| Crystal | Symmetry | Case | Functional | Remark | Result |
|---|---|---|---|---|---|
| hydroxylated anatase TiO2(001), with 4.7 terminal OH per nm² | - | surface O atom (bonded to H and 2 Ti; 0.9 Å below the adsorbate-free surface's top heavy atom) beside the adsorbed product of the step OH* + MeSO3H → O3SMe* + H2O, coverage 0.78 per nm² | r2SCAN on r2SCAN+rVV10 geometries | the real surface's full reconstruction is left out; the product may have lower forms | Bader charge on O in the ground state -1.24 e; final-state Bader charge of O, including the core-hole charge -0.87 e |
| amorphous Ga-Zn oxide (Ga:Zn = 1:5) | - | O atom (neighbours Zn at 1.94 Å (which has 4 O), Zn at 2.01 Å (4 O), Zn at 2.02 Å (4 O), Zn at 2.03 Å (4 O)), defect-free, quenched sample 4, 1 eV broadening, energy scale calibrated to ZnO's measured peak | r2SCAN with half a core hole | such values missed their lab check; a learned potential made the glass | O K-edge XANES onset energy at σ = 0.25 Mb 531.67 eV; E_centroid (O K-edge XAS, 528–548 eV) 539.01 eV; oxygen K-edge absorption peak energy (1st of 2 peaks) 534.8 eV; E_peak (O K-edge XAS, 2nd of 2 peaks) 542.2 eV |
| (Be, O)-codoped rock-salt Al0.75Sc0.25N with 8.33% of the cations replaced by Be and 8.33% of the anions by O | - | σ = 0, single SQS configuration, Al32Sc12Be4N44O4 | DFT-r2SCAN | not checked against measurements | lattice constant a 4.172 Å |
| non-crystalline In–Ga–Zn oxide with [In]:[Ga]:[Zn] = 3:1:1 | - | O atom (bonded to 3 In; to 3 In and 1 Ga without the defect; 3.40 Å from the defect) at interstitial H (charge +1; as a hydroxyl; nearest metals In at 2.4 Å, Zn at 2.6 Å, In at 2.6 Å, In at 2.9 Å and Ga at 3.0 Å) | LAK on r2SCAN geometries | such values missed their lab check; a learned potential made the glass | ¹⁷O quadrupolar coupling constant C_Q 3.79 MHz |
| monoclinic hafnium dioxide | P21/c, #14 | defect pair of a Ba-on-Hf substitution and a vacant O site, charge -1, spin 1/2, on the O site with 3 Hf at a mean 2.08 Å, about C1 symmetry, nucleus: Ba with 8 O at 2.38 to 3.37 Å, part of the defect, 3.54 Å from the atom with the most spin | PBEsol on HSE06 geometries | - | CQ(¹³⁷Ba) -119 MHz; spin density integrated over the atom's Voronoi cell 0.162 electrons |
| molybdenum | Im-3m, #229 | interstitial O paired with Cl substituting for Mo, pair at 2.71 Å in a cell of 108 lattice sites, no bridging host atoms, 5 Mo in the first shell of O | PBEsol on rescaled r2SCAN geometries | not checked against measurements; the interaction reaches far, so further shells and periodic images may matter | E_bind (> 0 attractive, < 0 repulsive) 1.317 eV |
| oxidation of the Si-Si bond in the SiH3-SiH3 cluster (a model for silicon) by H2O2 in aqueous medium | - | no further explicit waters, etchant at 1 mol/L, one-step oxidation | ωB97M-V/SMD//B3LYP-D4 | this method missed its lab check | ΔG(separated reactants → reactant complex) at 25 °C 22.9 kJ/mol; Gibbs free energy of activation from the separated reactants, 2 × Si–O formed, Si–Si and O–O broken, T = 25 °C 159.9 kJ/mol; Gibbs free energy of the product complex relative to the separated reactants at 25 °C -490.0 kJ/mol |
| titanium monocarbide | Fm-3m, #225 | Cl bound to the C vacancy, Cl adjacent to 6 Ti and 12 C, including the cost of creating the vacancy, HCl as Cl source with H2 as by-product, elemental reservoir for the removed C | RPBE on rescaled r2SCAN geometries | not checked against measurements | dissolution energy neglecting zero-point vibrations 1.82 eV; ZPE-corrected solution energy (ZPE from r2SCAN) 1.84 eV |